At the r2SCAN+rVV10 level, the P21/c monoclinic phase of HfO2 with Sm dopants at 18.8% of cation sites and charge-neutralizing O vacancies at 4.69% of sites (stress-free, one quasi-random Hf26Sm6O61 cell) shows a mean Born effective charge of Sm of 3.99 e, a mean Born effective charge of Hf of 5.06 e and a mean Born effective charge of O of -2.55 e. According to r2SCAN+rVV10, vacancy-compensated Sm-doped Pca2₁ Hf0.5Zr0.5O2, Sm on 6.25% of cation sites and vacancies on 1.56% of O sites (stress-free, one quasi-random Hf15Zr15Sm2O63 cell) has a mean Born effective charge of Sm of 4.10 e, a mean Born effective charge of Hf of 5.22 e, a mean Born effective charge of Zr of 5.29 e and a mean Born effective charge of O of -2.63 e.